InAl2P2As (P3m1) (on the lattice of GaAl2P2As) was studied in B3PW91, where its computed band gap equals 1.74 eV.

NbVMo4 (P21/m) was studied in HSE06, where its average DOS within approximately ±0.4 eV of the Fermi level equals 0.436 states/eV per atom.

Within GGA-PBEsol, PuGa (P4/mmm) (remark: not the ground state) is found to have an average DOS within approximately ±0.2 eV of the Fermi level of 2.072 states/eV per atom, a mean magnitude of the group velocity on the Fermi surface of 1.897 10⁵ m/s, a spin polarization near the Fermi level of 69.96 %, a maximum spin magnetic moment on a single atom of 5.219 μ_B and an energy difference ΔE with respect to the I4/mmm phase of 5.51 meV atom⁻¹.

BeZnSi<sub>2</sub>As<sub>4</sub> (I-42m) was studied in MACE-MPA-0 (machine-learned potential), where its mean atomic volume equals 20.8 A^3/atom.

Within r²SCAN, BaGa<sub>2</sub>Se<sub>2</sub>Te<sub>2</sub> (Cccm) is found to have a harmonic average of the effective mass of holes over crystal directions of 0.661 mₑ, a VRH shear modulus G of 15.12 GPa, a polycrystalline Young's modulus (Hill) of 38.04 GPa, a Poisson's ratio from the Hill-averaged bulk and shear moduli of 0.258 and a longitudinal sound speed in the polycrystalline material of 3.059 km/s.

Tl<sub>2</sub>PdHg<sub>2</sub>Cl<sub>8</sub> (C2/m) was studied in r²SCAN+rVV10, where its formation energy equals -0.97 eV per atom.

Within r²SCAN, TaNbW2Co8 (P3m1) (-4.5% uniaxial strain along [1-100]) is found to have a mean atomic volume of 11.8 A^3/atom.

Within GGA-PBEsol, Sr<sub>2</sub>RuS<sub>4</sub> (I4/mmm) (at 4 GPa) is found to have a computed band gap of 0.00 eV.